Within r2SCAN, a Ga atom (bonded to 4 O; 3.78 Å from the defect) at an O vacancy (charge +2; the missing O was bonded to 1 In and 2 Ga; nearest metals Ga at 2.1 Å, Ga at 2.3 Å, In at 3.2 Å, In at 3.4 Å and Ga at 3.5 Å) in amorphous In-Ga-Zn-O (In:Ga:Zn = 1:2:1) (remark: not checked against measurements; a learned potential made the glass; the structure isn't a minimum in HSE06; includes a lasting rearrangement of the glass; without the cell's charged background, about 0.2 eV higher per unit of positive charge; with the core hole its sign may differ) is found to have a Ga 1s binding energy shift in the initial-state approximation, relative to the Ga mean in the pristine film of 0.15 eV and an initial-state gallium 1s core-electron binding energy minus that of the same atom without the defect of -0.01 eV.
Within HSE06 (relaxed in HSE06), the fluorine-on-oxygen substitutional defect in In2O3 (amorphous) (on a threefold-coordinated O site with In neighbors at 2.09, 2.10 and 2.17 Å in the pristine host) (remark: a learned potential made the glass; not checked against measurements; one site in one model) is found to have a Fermi level, counted upwards from the conduction band minimum, at which the ion takes two electrons and parts into a neutral O vacancy and a distant ion (charge +1) of 1.26 eV.
Within PBEsol, BaTiO3 perovskite with 2 Na on Ba sites and 1 oxygen vacancy per 8 f.u. (most stable configuration found, stress-free, Pm symmetry) (remark: not checked against measurements) is found to have a lowest zone-centre optical mode frequency (39-atom cell, LO–TO splitting neglected) of 57 cm-1 and a highest Γ-point optical phonon frequency (39-atom cell, without LO-TO splitting) of 835 cm-1.
The band of the Ge-H stretch of GeH bonded to three Si (one mode per cell) at the reacting site before the step O-H* + MoO2Cl2 → O-MoO2Cl* + HCl on Si0.5Ge0.5(100), with OH on each dimer's Si and H on its Ge, on alternate sides of the row (1.2 nm² cell) was studied in rev-vdW-DF2 (remark: not checked against measurements; one random arrangement of the alloy), where its IR intensity per cell from the dynamic dipole normal to the surface equals 36 km/mol.
Within HSE06, W at the Hf position neighboring Zr at the Hf position in monoclinic hafnium dioxide (space group No. 14) (charge 0, spin 1, about C1 symmetry, nucleus: Hf with 7 O at 2.04 to 2.24 Å, 3.4 Å from the atom with the most spin) (remark: hardly checked against measurements for such a metal; the isotropic part lacks core polarization) is found to have a Hf-177 isotropic HFCC of 6.04 MHz and a ¹⁷⁷Hf dipolar HFC A_dip (A∥ = A_iso + 2A_dip) of 0.23 MHz.
Fe at the Ga position neighboring a native N interstitial in wurtzite gallium(III) nitride (space group No. 186) (charge +2, spin 2, about C1 symmetry, nucleus: Ga with 4 N at 1.94 to 1.97 Å, 3.26 Å from the atom with the most spin) was studied in DD-PBE0 on HSE06 geometries (remark: may be spin-contaminated), where its ∫(ρ↑ − ρ↓) dV over the atom's Voronoi cell equals 0.011 electrons.
An O atom (neighbours Ga at 1.88 Å (which has 4 O), Zn at 2.11 Å (5 O), In at 2.19 Å (5 O), In at 2.19 Å (4 O); 4.16 Å from the defect) at an O vacancy holding one H (charge 0; as H on metal; the missing O was bonded to 2 In and 1 Zn; nearest metals In at 2.0 Å, Zn at 2.1 Å, In at 2.6 Å, Ga at 3.2 Å and Ga at 3.3 Å) in a-InGaZnO4 cooled at a rate of 270 × 10¹² K/s was studied in r2SCAN (remark: a learned potential made the glass; it may ionize in a larger cell; this form is never the stable one in HSE06), where its l = 0 component of the spin population in the atom's PAW augmentation sphere equals 0.009 electrons and its p-projected spin density integrated over the atomic PAW sphere equals 0.044 electrons.
The recoil ejection of Br from the surface of (110) surface of aluminum, initially bare, with 17.8 bromine atoms added per square nanometer (5.424 eV Br recoil perpendicular to and away from the surface, outermost site, 1 Br–Al surface bond, cell area 0.90 nm², 0 K, one run) was studied in r²SCAN molecular dynamics, where its ejection angle from the surface normal as the BrAl clears the surface equals 30 degrees, its surface-parallel component of the BrAl translational energy at escape equals 0.26 eV, its kinetic energy of BrAl in its center-of-mass frame as it clears the surface equals 0.57 eV, its total kinetic energy of the slab atoms at the moment the BrAl comes clear equals 1.13 eV and its maximum atomic displacement in the slab as the BrAl clears the surface equals 1.14 Å.
The etch step (*N)2(*NH)SiCl + HCl(g) + H2O(g) → (*N)2SiCl2···*NH2 + H2O(g) (HCl adding across the Si-N back bond (to *NH), with H2O as the proton's relay) on β-Si3N4(0001) slab covered with 6.0 Cl/nm² and 6.0 NH/nm² (1.50 nm² supercell) was studied in HSE06-D3(BJ)//r²SCAN+rVV10 (remark: not checked against measurements; the by-product is still bonded), where its adsorbed product complex energy with respect to the isolated reactants equals 1.49 eV and its desorption energy E_des of the volatile product equals 0.24 eV.
Within PBEsol on HSE06 geometries, Bi at the Al position in sapphire (aluminium oxide) (charge +1, spin 1/2, about C3 symmetry, nucleus: Al with 6 O at 1.84 to 2.01 Å, 2.93 Å from the atom with the most spin) (remark: the isotropic part lacks core polarization) is found to have a ²⁷Al isotropic hyperfine coupling constant of -3.33 MHz and a b(²⁷Al) = (A∥ − A_iso)/2 of 0.27 MHz.
Within r²SCAN+rVV10, the reaction Si-N + HCl → Si-Cl + H-N of one molecule with one Si-N bond in Si2N2O (amorphous) (single site selected for low ETS, d(Si–N) = 1.72 Å, attacked Si bonded to 1 O + 3 N, leaving N to 3 Si, ∠Si–N–Si = 87° and 122° from this bond) (remark: a learned potential made the glass) is found to have a change in zero-point energy on forming the prereaction complex from the gas-phase molecule and the empty glass of 0.07 eV.
A gain peak (mostly the O-H stretch of OH bonded to Si) in the infrared difference spectrum (after less before, reacting groups only, field normal to the surface, 20 cm-1 line width) of the step (O)2Hf(NEtMe)2* + H2O → (O)2Hf(NEtMe)(OH)* + HNEtMe (earlier: Hf(NEtMe)4 binds at O-H and loses NEtMe as HNEtMe, then the grafted group loses NEtMe as HNEtMe to another O-H) on amorphous SiO2 with 4.1 OH per nm² (1.5 nm² cell) was studied in r²SCAN+rVV10 (remark: such values missed their lab check in r2SCAN+rVV10; one small patch, and a learned potential made the glass; the product may have lower forms), where its ω_harm equals 3807 cm-1.
Within optB88-vdW on rev-vdW-DF2 geometries, an ordered monolayer of the carboxylic acid C12H25NO2 (R-COOH → RCOO* + ½ H2, R = 11-aminoundecyl) on bare Ta(110) (5.21 molecules per nm², 2 per cell) (remark: not checked against measurements; noisy by about 0.05 eV) is found to have a bare-surface work function Φ0 of 4.99 eV.
An ordered alloy with Ge on 1 of 16 Mo sites in molybdenum (Mo) (space group No. 229) (charge-neutral Mo15Ge cell with Pm-3m symmetry, uniaxial tensile loading along [100], all other stress components relaxed to zero) was studied in r2SCAN (remark: not checked against measurements; earlier instabilities weren't tested), where its ideal tensile strength (first maximum of the true stress) equals 25.5 GPa, its engineering tensile strain at peak stress equals 12.5 % and its ideal tensile strength change (σ_alloy − σ_host)/σ_host equals -19.3 %.
An O atom (bonded to 1 Ga and 2 Zn; 3.58 Å from the defect) at an O vacancy (charge 0; the missing O was bonded to 2 Ga and 1 Zn; nearest metals Ga at 1.7 Å, Zn at 1.9 Å, Ga at 2.9 Å, Ga at 3.0 Å and Ga at 3.6 Å) in amorphous gallium-zinc oxide (1:1 Ga:Zn) was studied in HSE06 on r²SCAN geometries (remark: such values missed their lab check; a learned potential made the glass; includes a lasting rearrangement of the glass), where its C_Q(¹⁷O) equals 5.34 MHz.
Within r2SCAN, ruthenium metal (Ru) (space group No. 225) (under equibiaxial tensile strain in the (100) plane, relaxed along the normal) (remark: run without spin, though a magnetic state lies lower at the highest stress; past the first instability in r2SCAN) is found to have a ΔV/V0 at 6% biaxial strain of 6.7 %, a ΔV/V0 at 8% biaxial strain of 8.9 %, a ΔV/V0 at 10% biaxial strain of 10.7 %, a ΔV/V0 at 11.3% biaxial strain of 11.5 %, a ΔV/V0 at 12% biaxial strain of 11.8 % and a ΔV/V0 at 12.5% biaxial strain of 11.8 %.
Within RPBE on r²SCAN+rVV10 geometries, the V(001)/P4mm-PbZr0.5Ti0.5O3(001)/V(001) junction in short circuit (16 cation planes thick, ending in (Zr,Ti)O2 below and PbO above, ordered alloy, bcc V strained to fit the film, single domain, polarized toward the top interface) (remark: the same calculation in HSE06 missed its lab check; the electrode is strained by up to 5.3%; a band edge is near the Fermi level in r2SCAN+rVV10, so carriers may spill into the film) is found to have an EC − EF at the interface that the polarisation points away from of 0.09 eV, an electron injection barrier at the electrode to which the polarization points of 0.49 eV, a φBp at the interface where P points from the electrode into the film of 2.40 eV and an EF − EV at the interface that the polarisation points towards of 1.99 eV.
Within HSE06 on r²SCAN geometries, a Ga atom (bonded to 4 O at 1.81 to 1.87 Å) (the highest in coupling of 3 such) in amorphous gallium-zinc oxide (5:1 Ga:Zn) (non-defective cell, melt-quench realization 5) (remark: such values missed their lab check; a learned potential made the glass) is found to have a C_Q (e²qQ/h) of ⁷¹Ga of 12.9 MHz.
gaseous Cr(CO)5(PH3) (name: pentacarbonyl(phosphine)chromium) was studied in binary-encounter-Bethe (BEB) theory on Hartree-Fock orbitals with an ωB97M-V threshold (remark: not checked against measurements; its ionization threshold is unsure), where its total electron-impact ionization cross section Q_ion(50 eV) equals 17.9 Å², its total electron-impact ionization cross section Q_ion(70 eV) equals 20.0 Å², its total electron-impact ionization cross section Q_ion(100 eV) equals 20.5 Å², its total electron-impact ionization cross section Q_ion(200 eV) equals 17.5 Å², its total electron-impact ionization cross section Q_ion(500 eV) equals 11.0 Å² and its total electron-impact ionization cross section Q_ion(1000 eV) equals 6.82 Å².
Within optB86b-vdW on r²SCAN geometries, Y at the W position in tungsten disilicide (WSi2) (space group No. 139) (rich limits from the elemental reference phases or the onset of spontaneous vacancy formation, neglecting secondary compound phases) (remark: not checked against measurements; may not be converged with the cell's size) is found to have a heat of solution of bulk yttrium at the W-rich limit of 2.34 eV and a heat of solution of bulk yttrium at the Si-rich limit of 1.42 eV.
The etch step (*Ge)(*GeF)2GeF + H2O(g) → (*Ge)(*GeF)2Ge(OH) + HF(g) (H2O replacing F) on Ge(110), with one F on each top Ge atom (1.36 nm² cell) was studied in transition-state theory on HSE06-D3(BJ)//r²SCAN+rVV10 (remark: r2SCAN+rVV10 missed its lab check on barriers), where its log10 of the reaction rate per free site in s⁻¹ from the gas phase at 1 Torr and 25 °C equals -0.1, its log10 of the reaction rate per free site in s⁻¹ from the gas phase at 1 Torr and 250 °C equals 0.4, its log10 of the reaction rate per free site in s⁻¹ from the gas phase at 1 Torr and 600 °C equals 0.8, its log10(k/s⁻¹) for barrier crossing from the adsorbed state at 25 °C equals 3.7, its log10(k/s⁻¹) for barrier crossing from the adsorbed state at 250 °C equals 7.1 and its log10(k/s⁻¹) for barrier crossing from the adsorbed state at 600 °C equals 8.9.
Within RPBE on rescaled rev-vdW-DF2 geometries, the CoSi2(110) slab with one Ni atom substituted at the Si site 3.8 Å below its Co/Si-terminated surface (remark: the same calculation in rev-vdW-DF2 missed its lab check on pure metals) is found to have a formation energy of substitutional Ni with respect to elemental solid Si and ferromagnetic bulk Ni of 0.90 eV.
Within HSE06, oxygen vacancy (V_O) in amorphous tin zinc oxide with Sn:Zn = 1:2 (over 24 sampled electron-trap-capable sites, EC − EF = 0 eV) (remark: a learned potential made the glass; not checked against measurements) is found to have a proportion of sites with a stable charge of 0 of 58 % and a proportion of sites with a stable charge of +2 of 42 %.
An In atom (bonded to 5 O; 3.72 Å from the defect) at interstitial H (charge -1; as a hydroxyl; nearest metals Zn at 2.2 Å, In at 2.3 Å, In at 2.6 Å, In at 2.8 Å and In at 3.4 Å) in amorphous indium-zinc oxide (5:1 In:Zn) was studied in LAK on r²SCAN geometries (remark: such values missed their lab check, which had only other elements; a learned potential made the glass; it may ionize in a larger cell; metals trap two of the electrons, and in HSE06 such forms are almost never as stable as charge +1), where its C_Q (e²qQ/h) of ¹¹⁵In equals 255 MHz.
Pca2₁ ZrO2 with 6.25% Ho on cation sites, compensated by vacancies on 1.56% of O sites (unstressed, one Zr30Ho2O63 special quasi-random structure, single-domain, long axis labelled 1, positive 3 along the polarization relative to the fluorite parent phase) was studied in r²SCAN+rVV10 (remark: not checked against measurements), where its piezoelectric coefficient d33 equals -2.6 pm/V, its piezoelectric coefficient d31 equals -1.3 pm/V, its piezoelectric coefficient d32 equals -3.5 pm/V, its piezoelectric coefficient d15 equals -2.3 pm/V, its piezoelectric coefficient d24 equals 8.7 pm/V and its d33,f of a substrate-clamped film along the c axis equals -4.14 pm/V.
Within r2SCAN, a Zn atom (with a share of the trapped electrons; neighbours O at 2.01, 2.01 and 2.12 Å; nearest metal Zn at 2.42 Å; 4.44 Å from the defect) at interstitial H (charge -1; as a hydroxyl; nearest metals Zn at 2.5 Å, Ga at 2.7 Å, Zn at 2.7 Å, In at 2.9 Å and In at 2.9 Å) in amorphous In-Ga-Zn-O (In:Ga:Zn = 2:1:3) (remark: not checked against measurements; a learned potential made the glass; it may ionize in a larger cell; metals trap two of the electrons, and in HSE06 such forms are almost never as stable as charge +1; includes a lasting rearrangement of the glass; without the cell's charged background, about 0.2 eV higher per unit of positive charge; with the core hole its sign may differ) is found to have a Zn 1s binding energy shift in the initial-state approximation, relative to the Zn mean in the pristine film of 1.04 eV and an initial-state zinc 1s core-electron binding energy minus that of the same atom without the defect of 1.12 eV.
Within LAK on r²SCAN geometries, an H on metal at an O vacancy holding one H (charge -1; with two electrons trapped on metals) in amorphous gallium-zinc oxide (2:1 Ga:Zn) (remark: such values missed their lab check, which had only other elements; a learned potential made the glass; some sites may ionize in a larger cell; some sites include a lasting rearrangement of the glass) is found to have an arithmetic mean of the ²H C_Q magnitudes at 26 sites of 0.074 MHz, a minimum magnitude of the ²H quadrupolar coupling constant C_Q over 26 sites of 0.036 MHz, a magnitude of the ²H NQCC C_Q, highest of 26 sites of 0.096 MHz, a 1σ variation over 26 sites in the unsigned ²H NMR quadrupolar coupling C_Q of 0.018 MHz, a ²H quadrupole coupling constant magnitude C_Q averaged over the 5 sites where the ²H bonds to 1 Ga of 0.078 MHz and a ²H quadrupole coupling constant magnitude C_Q averaged over the 8 sites where the ²H bonds to 2 Ga of 0.077 MHz.
Cr at the Al position in 2H-aluminum nitride (overall spin moment 2 μB when the defect charge is +1, 3 μB when it is 0) was studied in DD-r²SCAN (remark: such values missed their lab check), where its PL FWHM (0 K, electron capture, initial charge +1) equals 0.67 eV and its full width at half maximum of the emission band at 0 K for hole capture at charge 0 equals 0.61 eV.
an isolated slab with 8 metal-atom layers built from bulk ferroelectric Pca21 ZrO2 in the (011) orientation (polar axis ∥ c, double-sided H2O adsorption at 3 per 38 Å² per face) was studied in r²SCAN+rVV10 (remark: this method missed its lab check; includes the effect of the field from its faces' net charge; the bare film is only metastable), where its energy of adsorption on the initially bare film, per H2O (negative when energetically favoured) equals -1.494 eV.
the silylation channel of the gas-phase PtCl2(CO)2 + SiHCl3 reaction leading to Pt(SiCl3)Cl(CO)2 + HCl was studied in transition-state theory with Eckart tunneling on PW6B95-D3(BJ)//ωB97X-D3(BJ) (remark: not checked against measurements; a lower saddle may exist), where its base-10 logarithm of the limiting high-pressure rate constant k∞ in cm³ molecule⁻¹ s⁻¹ at 100 °C equals -33.0, its base-10 logarithm of the limiting high-pressure rate constant k∞ in cm³ molecule⁻¹ s⁻¹ at 200 °C equals -29.3, its base-10 logarithm of the limiting high-pressure rate constant k∞ in cm³ molecule⁻¹ s⁻¹ at 300 °C equals -26.9 and its base-10 logarithm of the limiting high-pressure rate constant k∞ in cm³ molecule⁻¹ s⁻¹ at 400 °C equals -25.1.
Within r2SCAN, vanadium (V, which isn't a vacancy) on Si's site next to interstitial C in 4H-SiC (space group P63mc) (in its lowest form at each charge) (remark: not checked against measurements) is found to have a trace of the relaxation volume tensor for q = -1, EF at the VBM of 14.0 Å^3, a relaxation volume in charge state -1 with the Fermi level at the conduction band minimum of 13.6 Å^3, a dE_f/dε_∥ ((001) biaxial strain, tension positive, charge state -1, EF = E_VBM) of -159 meV/% and a slope of defect formation energy vs. tensile strain, uniaxial stress along [100], charge -1, Fermi level at the valence band edge of -64 meV/%.
A free-standing 0.47 nm diameter [110] nanowire of purple gold (AuAl2) (space group No. 225) (4 atoms/cell, cell formula Al3Au) was studied in PBEsol on rescaled r²SCAN geometries (remark: partly reconstructed from the ideal cut), where its Fermi-level DOS per atom equals 0.464 states/(eV atom).